Computed values

With r²SCAN, we obtain for an Ag-for-Pd substitution in Na2PdH4 [I4/mmm] (1/4 substitution) an energy of substitution of 2.5 eV.
With HSE06, we obtain for a neutral Te self-interstitial in Zn4STe3 [Amm2] (32-atom supercell) a maximum change in position of a host atom of 1.289 Å.
With r²SCAN, we obtain for ZrTiGeSi3(100) [C2] (film 4.3 angstroms in thickness) a surface energy per unit area of 1.4 J/m2.
Calculations on SmFeO3 [Pnma] with HSE06 (remark: doubtful: the cells may differ in a second way, such as a distortion that only some of them made, so their differences needn't come from the stated change) yield a magnetic moment per atom of 2.0 Bohr magnetons per atom. In the lab, SmFeO3 (Pnma) shows a saturation moment per atom of 0.0082 μB (orthoferrite, in a saturating field, weak ferromagnetic moment of canted antiferromagnet).
With PBEsol, we obtain for Y6C2PS3(010) [C2/m] (film 5.6 angstroms in thickness) a mean density of states in a window of roughly ±0.2 eV centred on E_F of 0.488 states/eV per atom.
With HSE06, we obtain for a Pb-for-Al substitution in Ti4AlN3 [P63/mmc] (dopant: Pb, 25%) a theoretical energy gap between occupied and unoccupied states of 0.000 eV.
Calculations on Pb5Sn2S5Se2 [Cm] with HSE06 yield a cell length a of 7.325 Å, a b-axis lattice constant of 4.229 Å and a c lattice constant of 24.31 Å.
Calculations on Zr2Co2Sn(100) [P4/mbm] (film 14.2 angstroms in thickness) with LDA (remark: doubtful: it includes the strain energy of another functional's geometry) yield a surface energy per unit area of 2.0 J/m2.
With LDA, we obtain for Sc2Sb(101) [P4/nmm] (film 14.7 angstroms in thickness) (remark: doubtful: it includes the strain energy of another functional's geometry) a surface energy per unit area of 1.6 J/m2.
Calculations on MgGaAlSe2Te2 [C2] with PBEsol yield a volume per atom of 28 Å³ per atom.
With HSE06, we obtain for Ti2Ni9Sb [P4/mmm] a mean density of states in a window of roughly ±0.4 eV centred on E_F of 0.288 states/eV per atom.
Calculations on Rh5Zn4Si(101) [P4/mmm] (film 8.7 angstroms in thickness) with HSE06 yield an E_vac − E_F of 4.0 eV.